PET-MAD-S 1.6 (machine-learned potential) run on Zn4S2SeTe [#6] finished: E_form = -0.8 eV atom⁻¹
PBE+D3(BJ) run on germanium(IV) selenide, nanosheet, bilayer, 0° twist, Se over deeper-lying Se finished: lattice parameter a = 3.586 Å, average nearest-neighbour interatomic distance = 2.568 Å, distance between the outermost atomic planes = 8.999 Å, distance between the centres of the two layers = 5.959 Å